Computed values

At the r2SCAN+rVV10 level, Hf2ZrVSe8 (space group C2/m) shows a volume of 24.9 Å³/atom.